wurtzite AlN [P63mc], Re on Al's site, charge +2, 2 unpaired electrons; r2SCAN; displacement of Re from the lattice site: 0.13 Å